PBEsol+SOC predicts that ZrCu2Zn (Fm-3m, No. 225) has a near-Fermi-level density of states (DOS, window half-width ≈ 0.2 eV) of 0.338 states/eV per atom and an average vF of 5.557 10⁵ m/s.
rVV10 predicts that AgCd2BO4 (I-42m, No. 121) has a near-Fermi-level density of states (DOS, window half-width ≈ 0.2 eV) of 0.113 states/eV per atom.
HISS gives LaHfRh2 (P4/mmm, No. 123) a near-Fermi-level density of states (DOS, window half-width ≈ 0.2 eV) of 0.594 states/eV per atom, an average vF of 4.124 10⁵ m/s, a polycrystalline shear modulus in the Voigt-Reuss-Hill approximation of 29.94 GPa, a VRH Young's modulus of 83.58 GPa, a second-order elastic constant C11 of 163.2 GPa and a second-order elastic constant C12 of 119.4 GPa.
SCAN predicts that Cu3Au-type PdCu3 (at p = 3 GPa) has a near-Fermi-level density of states (DOS, window half-width ≈ 0.2 eV) of 0.365 states/eV per atom and an average vF of 7.274 10⁵ m/s.